{"compound": "USc3Li4S8", "space_group": "No. 166", "method": "r²SCAN", "Fermi-level density of states [per eV per atom]": 0.10}
{"compound": "IrZnLa2O6", "space_group": "No. 148", "method": "r²SCAN", "pressure derivative of the band gap [meV/GPa]": -5.3, "calculated volumetric deformation potential of the energy gap [eV]": 0.90, "calculated volume deformation potential of the minimum direct band gap [eV]": 0.53, "logarithmic volume derivative of the magnetic moment": 0.10, "bulk modulus −V(∂P/∂V) [GPa]": 171}
{"compound": "Sn2PaK3Te6", "space_group": "No. 12", "method": "HSE", "calculated bandgap energy [eV]": 1.6}
{"compound": "Cu15ZnAl4", "space_group": "P4/mmm", "method": "r²SCAN", "mean Bader effective charge QB of Cu [e]": -0.44, "mean Bader effective charge QB of Zn [e]": 0.22, "mean Bader effective charge QB of Al [e]": 1.61}
{"compound": "In2Sn", "space_group": "C2/m", "method": "r²SCAN", "density of states at the Fermi energy including spin-orbit interaction [per eV per atom]": 0.44}
{"compound": "Mg4Rh2In3", "space_group": "C2/m", "method": "r²SCAN", "heat of formation [eV atom⁻¹]": -0.4}
{"compound": "RuIr", "space_group": "P-6m2", "method": "r²SCAN", "ρλ product along the least favorable axis [×10⁻¹⁶ Ω m²]": 5.04}
{"compound": "AlPtRhHf", "space_group": "No. 119", "method": "r²SCAN", "volume per atom [Å^3/atom]": 16}
{"compound": "Ca2SrF7", "space_group": "No. 12", "method": "r²SCAN", "Vzz(Sr) [×10²¹ V/m²]": -0.42, "(Vxx − Vyy)/Vzz at the Sr site": 0.12, "magnitude of CQ(Sr) [MHz]": 3.11, "highest zero-field quadrupole resonance frequency of the Sr nuclei [MHz]": 0.517, "Vzz(Ca) [×10²¹ V/m²]": 1.08, "(Vxx − Vyy)/Vzz at the Ca site": 0.09}
{"compound": "Ag4Cu2F9", "space_group": "C2/c", "method": "r²SCAN", "mass density [g/cm3]": 5.78}
{"compound": "Al2AgZr2", "space_group": "No. 127", "method": "r²SCAN", "remark": "metallic, and in good metals electrons carry most of the heat", "electronic part of the thermal conductivity at room temperature derived from the electrical resistivity via the W–F law [W/m-K]": 15, "ratio of bulk modulus to shear modulus": 1.53, "longitudinal wave speed cL [km s⁻¹]": 5.96, "speed of sound (transverse waves) [km s⁻¹]": 3.52, "average acoustic velocity [km s⁻¹]": 3.90, "T_Debye [K]": 435, "minimum lattice thermal conductivity [W/m-K]": 1.0}
{"compound": "RbAlSiO4", "space_group": "Pna21", "method": "r2SCAN shifted to the HSE06 gap", "index of refraction along a at a wavelength of 589 nm": 1.55, "index of refraction along b at a wavelength of 589 nm": 1.54, "refractive index at 589 nm for light polarized along c": 1.54, "experiment": "refractive index = 1.53 (at 589 nm, in the basal plane), refractive index = 1.526 (at 589 nm, along c)"}